First-principles data

Mg at the Σ7 (321)[-111] symmetric tilt grain boundary in fcc Ir, 1.21 solute atoms per nm² | r²SCAN (remark: this method missed its lab check) | solute segregation energy from its most stable site in bulk Ir to the most favourable segregation site (negative for exothermic segregation) -0.17 eV
monoclinic (P21/c) Hf0.5Zr0.5O2 with La on 6.25% of the cation sites and Ta on 6.25% of the cation sites, clamped to the polar phase's (001) plane at +2% biaxial strain, in its own lowest orientation, one quasi-random Hf14Zr14La2Ta2O64 cell | GGA-PBEsol (remark: not checked against measurements) | calculated band gap E_g (counting any defect levels) 3.54 eV
α-cristobalite SiO2(101) with 4.9 single silanols per nm², band of the torsion of OH bonded to Hf (one mode per cell) at the reacting site before the step O-Hf(C5H5)(NMe2)(OH)* + H2O → O-Hf(C5H5)(OH)2* + HNMe2 (earlier: HfCp(NMe2)3 binds at O-H and loses NMe2 as HNMe2, then H2O replaces the grafted group's NMe2 with OH, releasing HNMe2), 1.6 nm² cell | rev-vdW-DF2 (remark: not checked against measurements; less sure, as it couples to atoms that were held) | IR band intensity per simulation cell (electric field along the surface normal) 41 km/mol
C_O-H complex near the amorphous Al2O3/bixbyite In2O3(001) interface, in bixbyite In2O3, 6.2 Å from interface 1 | HISS (remark: one site in one model; includes a wider rearrangement of the stack; not checked against measurements) | dissociation energy for release of a free H atom, defect charge q = +3 in both initial and final states 3.39 eV | dissociation energy for release of a free H atom, defect charge q = +2 in both initial and final states 2.70 eV | H binding energy relative to the gas-phase atom (positive when bound, electron chemical potential at the CBM of bixbyite In2O3) 4.51 eV
the reactant complex of the gas-phase silylation CuI + Si2Cl6 → Cu(SiCl3) + SiCl3I, singlet | ωB97X-D3(BJ) | scissile Cu–I bond distance 2.38 Å | MBO(Cu–I) for the bond broken during the reaction 1.04 | length of the silicon–silicon bond that breaks during the reaction 2.31 Å | Mayer bond order of the Si-Si bond cleaved in the reaction 0.90 | Cu–Si distance (bond formed in the reaction) 3.09 Å | Cu-Si MBO (bond formed on reaction) 0.05
an adatom of Sc on free-standing monolayer 2H-MoSe2 | rev-vdW-DF2 (remark: such values missed their lab check) | charge-state transition level (2+/+) referenced to the VBM -0.06 eV | charge-state transition level (2+/+) under the CBM 1.55 eV | ε(+2/+1) − E_vac -5.59 eV
amorphous In-Ga oxide (In:Ga = 1:5), O atom (bonded to 3 Ga at 1.82 to 1.92 Å), defect-free, quenched sample 6 | LAK on r2SCAN geometries (remark: such values missed their lab check; a learned potential made the glass) | ¹⁷O QCC (C_Q) 3.75 MHz
(001)Si/Si4O5N2 structure, Si atom (bonded to 1 O at 1.65 Å, 2 N at 1.75 to 1.80 Å and 1 Si at 2.48 Å; 1.4 Å from the defect's centre; 3.8 Å into the amorphous Si4O5N2 from the interface) at an O vacancy (charge 0; 4.2 Å into the amorphous Si4O5N2 from the interface) in a stack | PBEsol ΔSCF on HSE06 geometries (remark: atoms' shifts narrowly missed their lab check; one small model of the interface; the frozen core made Si's shifts 12% too large in test molecules; includes this model's interface dipole) | Si 2p CLS vs. the average BE inside defect-free Si 2.96 eV | initial-state Si 2p CLS vs. the mean line of the defect-free Si interior 1.62 eV | screening contribution to the Si 2p binding-energy shift with respect to the average inside the silicon without the defect 1.34 eV